DFT results

triclinic Zn7Cu4Mn (P-1) by r²SCAN → magnetic moment 0.00 μ_B/atom
orthorhombic Al3CoMg (Pnma) by r²SCAN → N(E_F) 0.60 per eV per atom
trigonal Ga2Co3Ta (P-3m1) by r²SCAN → Im ε_inter at ħω = 0.5 eV 20, Im ε_inter at ħω = 0.75 eV 19, Im ε_inter at ħω = 1 eV 22, Im ε_inter at ħω = 1.25 eV 23, Im ε_inter at ħω = 1.5 eV 25, Im ε_inter at ħω = 2 eV 21
monoclinic USrBa2O6 (P21/c) by r2SCAN shifted to the HSE06 gap → refractive index (589 nm, 48° from c) 1.96, index of refraction along b at a wavelength of 589 nm 1.96, refractive index at 589 nm for light polarized at 13° to a 1.97
L12 Tl3Tm by r²SCAN → bulk modulus B_0 56 GPa
tetragonal InMo4Ti5 (P4/mmm) by r²SCAN → E_form -0.11 eV/atom
Na2AgPSe4 (I-4) by r2SCAN+rVV10 shifted to the HSE06 gap → calculated E_onset − E_g 0.25 eV, direct-transition absorption onset at α = 10 × 10⁴ cm⁻¹ 2.91 eV, optical absorption coefficient for vertical transitions at a wavelength of 589 nm 1.1 per μm, ideal solar cell efficiency for a 0.5 μm thick absorber with direct absorption only 18.4 %
tetragonal Ag3Ba2LiSb4 (P-4m2) by r2SCAN+rVV10 → average atomic basin volume of lithium from Bader analysis 3.9 Å^3, average atomic basin volume of barium from Bader analysis 28.0 Å^3, average atomic basin volume of silver from Bader analysis 23.2 Å^3, average atomic basin volume of antimony from Bader analysis 34.4 Å^3
tetragonal Fe4YbGe2 (P42/mnm) by r²SCAN → plasma energy ħω_p 3.51 eV, Fermi-surface rms average of v_F 3.31 ×10⁵ m/s, electrical resistivity times electron MFP 15.6 ×10⁻¹⁶ Ω m², smallest intraband plasma frequency 3.28 eV, maximum plasma energy ħω_p 3.92 eV, product of resistivity and electron mean free path along the most favourable axis 11.8 ×10⁻¹⁶ Ω m²
cubic YPb2SbO6 (Fm-3m) by r²SCAN → E_form -2.01 eV/atom
triclinic ZnBaSi3O8 (P-1) by r²SCAN → average Bader charge of Ba 1.69 e, average Bader charge of Zn 1.38 e, average Bader charge of Si 3.33 e, average Bader charge of O -1.63 e
monoclinic In2Cu2Pd3 (C2/m) by r²SCAN → average atomic basin volume of palladium from Bader analysis 17.4 Å^3, average atomic basin volume of copper from Bader analysis 12.5 Å^3, average atomic basin volume of indium from Bader analysis 15.5 Å^3